First-principles data

Formula & Symmetry & System & Method & Remark & Result \\
\hline
Si7C & Amm2, #38 & [100]–[001] shear strain: +1.12% & optB86b-vdW & - & density of electronic states g(E) within roughly 0.2 eV on either side of the Fermi level 0.083 states/eV per atom \\
Al2Se5 & I4/m, #87 & (001) in-plane biaxial strain of -1% & DFT-PBEsol & - & min. optical phonon freq. at Γ (imag. as negative) 99.01 cm⁻¹; average ε_∞ 10.60; n_avg (long-wavelength limit, mean over directions) 3.255; n_e − n_o -0.846 \\
Mg3BN3 & P4/mmm, #123 & (001) in-plane biaxial strain of -1% & DFT (r2SCAN) & doubtful: two programs disagree under PBEsol & lattice thermal conductivity κ_L along c at 300 K 15.50 W m⁻¹ K⁻¹ \\
NbS2F2 & P-1, #2 & - & rVV10 & doubtful & m_e* 2.08 m0 \\
Rb3CuI2 & Immm & - & DFT-PBEsol & - & computed lowest direct band-gap energy E_dir 2.381 eV \\
Au5Ni & Cmmm, #65 & - & DFT (r2SCAN) & - & min. optical phonon freq. at Γ (imag. as negative) 65.15 cm⁻¹ \\
Ga2NiCo & P4/mmm, #123 & - & RPA@PBEsol & doubtful: it includes the strain energy of another functional's geometry & enthalpy of formation -0.30 eV/atom \\
Al2In & I4/mmm, #139 & - & r2SCAN+SOC & doubtful & mean Fermi speed 12.08 10⁵ m/s \\